Calculated properties

- gas-phase reaction NH3 → NH2 + H: a collision-limit estimate on PBE0-D3(BJ) (remark: not checked against measurements) log10 of the upper-bound first-order rate constant (s⁻¹) in the high-pressure limit at 200 °C -31.3, log10 of the upper-bound first-order rate constant (s⁻¹) in the high-pressure limit at 300 °C -22.9, log10 of the upper-bound first-order rate constant (s⁻¹) in the high-pressure limit at 400 °C -16.9
- gas-phase reaction BiMe2I → BiMe2 + I: a collision-limit estimate on PBE0-D3(BJ) (remark: not checked against measurements) log10 of the upper-bound first-order rate constant (s⁻¹) in the high-pressure limit at 200 °C -8.7, log10 of the upper-bound first-order rate constant (s⁻¹) in the high-pressure limit at 300 °C -4.4, log10 of the upper-bound first-order rate constant (s⁻¹) in the high-pressure limit at 400 °C -1.4
- gas-phase reaction BMe2(OPh) → BMe2 + OPh: a collision-limit estimate on r2SCAN-D4//PBE0-D3(BJ) (remark: not checked against measurements) log10 of the upper-bound first-order rate constant (s⁻¹) in the high-pressure limit at 200 °C -31.2, log10 of the upper-bound first-order rate constant (s⁻¹) in the high-pressure limit at 300 °C -22.3, log10 of the upper-bound first-order rate constant (s⁻¹) in the high-pressure limit at 400 °C -16.0
- gas-phase reaction SnH3(NCO) → SnH3 + NCO: a collision-limit estimate on ωB97M-V//PBE0-D3(BJ) (remark: not checked against measurements) log10 of the upper-bound first-order rate constant (s⁻¹) in the high-pressure limit at 200 °C -24.2, log10 of the upper-bound first-order rate constant (s⁻¹) in the high-pressure limit at 300 °C -16.9, log10 of the upper-bound first-order rate constant (s⁻¹) in the high-pressure limit at 400 °C -11.8
- gas-phase reaction Sb(nPr)3 → Sb(nPr)2 + nPr: a collision-limit estimate on PBE0-D3(BJ) (remark: not checked against measurements) log10 of the upper-bound first-order rate constant (s⁻¹) in the high-pressure limit at 200 °C -4.7, log10 of the upper-bound first-order rate constant (s⁻¹) in the high-pressure limit at 300 °C -0.3, log10 of the upper-bound first-order rate constant (s⁻¹) in the high-pressure limit at 400 °C 2.9
- gas-phase reaction MoF5(SH) → MoF5 + SH: a collision-limit estimate on PBE0-D3(BJ) (remark: not checked against measurements) log10 of the upper-bound first-order rate constant (s⁻¹) in the high-pressure limit at 200 °C 4.5, log10 of the upper-bound first-order rate constant (s⁻¹) in the high-pressure limit at 300 °C 6.9, log10 of the upper-bound first-order rate constant (s⁻¹) in the high-pressure limit at 400 °C 8.6
- gas-phase reaction GaCp3 → GaCp2 + Cp: a collision-limit estimate on ωB97M-V//PBE0-D3(BJ) (remark: not checked against measurements; a species has a lower, rearranged form) log10 of the upper-bound first-order rate constant (s⁻¹) in the high-pressure limit at 200 °C -6.1, log10 of the upper-bound first-order rate constant (s⁻¹) in the high-pressure limit at 300 °C -1.3, log10 of the upper-bound first-order rate constant (s⁻¹) in the high-pressure limit at 400 °C 2.0
- gas-phase reaction ZrCl3(Me-amd) → ZrCl2(Me-amd) + Cl, Me-amd: N,N'-dimethylacetamidinato: a collision-limit estimate on ωB97M(2)//PBE0-D3(BJ) (remark: not checked against measurements) log10 of the upper-bound first-order rate constant (s⁻¹) in the high-pressure limit at 200 °C -34.6, log10 of the upper-bound first-order rate constant (s⁻¹) in the high-pressure limit at 300 °C -25.7, log10 of the upper-bound first-order rate constant (s⁻¹) in the high-pressure limit at 400 °C -19.5